crystal & symmetry & case & method & remark & result \\
\hline
alpha-GaN & - & defect pair of an iron dopant on a gallium site and the hydrogen interstitial, ground-state configuration in each charge state & DD-r2SCAN & not checked against measurements & relaxation volume (charge 0) 7.6 Å³; slope of the formation energy with tensile biaxial strain in the (001) plane (charge 0) -167 meV/%; slope of the formation energy with tensile strain under uniaxial stress along [100] (charge 0, minimum over orientations) -69 meV/%; slope of the formation energy with tensile strain under uniaxial stress along [100] (charge 0, maximum over orientations) -31 meV/% \\
diamond-cubic Ge & Fd-3m & Si on Ge's site next to interstitial H, in its lowest form at each charge & DD-r2SCAN & - & relaxation volume (charge +1, Fermi level at the valence band top) 9.4 Å³; relaxation volume (charge +1, Fermi level at the conduction band bottom) 17.2 Å³; slope of the formation energy with tensile biaxial strain in the (001) plane (charge +1, Fermi level at the valence band top) -57 meV/%; slope of the formation energy with tensile strain under uniaxial stress along [110] (charge +1, Fermi level at the valence band top, minimum over orientations) -43 meV/%; slope of the formation energy with tensile strain under uniaxial stress along [110] (charge +1, Fermi level at the valence band top, maximum over orientations) -12 meV/% \\
rock-salt MgO & - & defect pair of a gallium dopant on a magnesium site and an oxygen vacancy, ground-state configuration in each charge state & DD-r2SCAN & not checked against measurements & relaxation volume (charge +1, Fermi level at the valence band top) 0.8 Å³; relaxation volume (charge +1, Fermi level at the conduction band bottom) 11.2 Å³; slope of the formation energy with tensile biaxial strain in the (001) plane (charge +1, Fermi level at the valence band top, minimum over orientations) -50 meV/%; slope of the formation energy with tensile biaxial strain in the (001) plane (charge +1, Fermi level at the valence band top, maximum over orientations) 5 meV/%; slope of the formation energy with tensile strain under uniaxial stress along [110] (charge +1, Fermi level at the valence band top, minimum over orientations) -24 meV/%; slope of the formation energy with tensile strain under uniaxial stress along [110] (charge +1, Fermi level at the valence band top, maximum over orientations) 2 meV/% \\
cubic CoSi$_2$ & Fm$\bar{3}$m & Pt on Co's site near Co on Si's site & r²SCAN & - & relaxation volume (192-site supercell) 9.6 Å³; distance from the defect atom to the nearest Si atom 2.42 Å; Bader charge of the Pt defect atom -2.26 e \\
beta-Ga$_2$O$_3$ & - & defect pair of a nitrogen dopant on an oxygen site and a zirconium dopant on a gallium site, ground-state configuration in each charge state & DD-r2SCAN & not checked against measurements & relaxation volume (charge 0) 11.2 Å³; slope of the formation energy with tensile biaxial strain in the (001) plane (charge 0) -206 meV/%; slope of the formation energy with tensile strain under uniaxial stress along [100] (charge 0) -50 meV/% \\
wurtzite BeO & - & sulfur interstitial, at the lowest point of the migration energy curve & GGA-PBEsol & not checked against measurements & relaxation volume (charge -2, Fermi level at the valence band top) 30.5 Å³; relaxation volume (charge -2, Fermi level at the conduction band bottom) 15.1 Å³ \\
wurtzite AlN & - & defect pair of a carbon dopant on a nitrogen site and a calcium dopant on an aluminum site, ground-state configuration in each charge state & HSE & not checked against measurements & relaxation volume (charge 0) 14.5 Å³; slope of the formation energy with tensile biaxial strain in the (001) plane (charge 0) -295 meV/%; slope of the formation energy with tensile strain under uniaxial stress along [100] (charge 0, minimum over orientations) -136 meV/%; slope of the formation energy with tensile strain under uniaxial stress along [100] (charge 0, maximum over orientations) -89 meV/% \\
tetragonal rutile SnO$_2$ & - & palladium dopant on a tin site, ground-state configuration in each charge state & DD-r2SCAN & not checked against measurements & relaxation volume (charge -1, Fermi level at the valence band top) 0.1 Å³; relaxation volume (charge -1, Fermi level at the conduction band bottom) -8.5 Å³ \\
cubic BN & F$\bar{4}$3m & defect pair of a zirconium dopant on a boron site and a boron vacancy, at the lowest point of the migration energy curve & GGA-PBEsol & not checked against measurements & relaxation volume (charge -2, Fermi level at the valence band top) 16.0 Å³; relaxation volume (charge -2, Fermi level at the conduction band bottom) 15.1 Å³ \\
zinc-blende InP & - & defect pair of a nitrogen dopant on a phosphorus site and a phosphorus antisite on the indium site, ground-state configuration in each charge state & r²SCAN & the pair may not be bound & relaxation volume (charge +2, Fermi level at the valence band top) -28.0 Å³; relaxation volume (charge +2, Fermi level at the conduction band bottom) -0.6 Å³; slope of the formation energy with tensile biaxial strain in the (001) plane (charge +2, Fermi level at the valence band top, minimum over orientations) 68 meV/%; slope of the formation energy with tensile biaxial strain in the (001) plane (charge +2, Fermi level at the valence band top, maximum over orientations) 129 meV/%; slope of the formation energy with tensile strain under uniaxial stress along [110] (charge +2, Fermi level at the valence band top, minimum over orientations) 6 meV/%; slope of the formation energy with tensile strain under uniaxial stress along [110] (charge +2, Fermi level at the valence band top, maximum over orientations) 83 meV/% \\
CoSi & P213 & B trapped at a vacancy of Si, B next to 7 Co and 6 Si & r²SCAN & rough, from a coarse k-mesh & relaxation volume -4.5 Å³ \\
CuAu-type InGaAs$_2$ & - & defect pair of a sulfur dopant on an arsenic site and a zinc dopant on a gallium site, ordered alloy, lowest-energy configuration for each charge state & HSE & not checked against measurements & relaxation volume (charge 0) -4.3 Å³; slope of the formation energy with tensile biaxial strain in the (001) plane (charge 0) 9 meV/%; slope of the formation energy with tensile strain under uniaxial stress along [100] of the tetragonal cell (charge 0, minimum over orientations) 0 meV/%; slope of the formation energy with tensile strain under uniaxial stress along [100] of the tetragonal cell (charge 0, maximum over orientations) 9 meV/% \\
tetragonal Al$_3$Ta & I4/mmm & defect pair of the nitrogen interstitial and a tantalum vacancy, D0₂₂ phase & r²SCAN & - & relaxation volume (256-site supercell) -0.1 Å³; distance from the defect atom to the nearest Al atom 1.94 Å; distance from the N defect atom to the center of the vacant site 1.75 Å; Bader charge of the N defect atom -2.71 e \\
baddeleyite-type HfO$_2$ & - & defect pair of a scandium dopant on a hafnium site and the hydrogen interstitial, ground-state configuration in each charge state & DD-r2SCAN & not checked against measurements & relaxation volume (charge +1, Fermi level at the valence band top) 0.5 Å³; relaxation volume (charge +1, Fermi level at the conduction band bottom) 1.7 Å³ \\
4H-SiC & P6$_3$mc & defect pair of an aluminum dopant on a silicon site and a beryllium dopant on a silicon site, ground-state configuration in each charge state & r²SCAN & the spin is unsure; not checked against measurements & relaxation volume (charge -1, Fermi level at the valence band top) 2.8 Å³; relaxation volume (charge -1, Fermi level at the conduction band bottom) 2.4 Å³; slope of the formation energy with tensile biaxial strain in the (001) plane (charge -1, Fermi level at the valence band top) 23 meV/%; slope of the formation energy with tensile strain under uniaxial stress along [100] (charge -1, Fermi level at the valence band top, minimum over orientations) -2 meV/%; slope of the formation energy with tensile strain under uniaxial stress along [100] (charge -1, Fermi level at the valence band top, maximum over orientations) 32 meV/% \\
cubic GaP & - & defect pair of an oxygen dopant on a phosphorus site and a zinc dopant on a gallium site, ground-state configuration in each charge state & DD-r2SCAN & the pair may not be bound; not checked against measurements & relaxation volume (charge -2, Fermi level at the valence band top) -14.1 Å³; relaxation volume (charge -2, Fermi level at the conduction band bottom) -8.4 Å³; slope of the formation energy with tensile biaxial strain in the (001) plane (charge -2, Fermi level at the valence band top, minimum over orientations) 38 meV/%; slope of the formation energy with tensile biaxial strain in the (001) plane (charge -2, Fermi level at the valence band top, maximum over orientations) 180 meV/%; slope of the formation energy with tensile strain under uniaxial stress along [110] (charge -2, Fermi level at the valence band top, minimum over orientations) -50 meV/%; slope of the formation energy with tensile strain under uniaxial stress along [110] (charge -2, Fermi level at the valence band top, maximum over orientations) 90 meV/% \\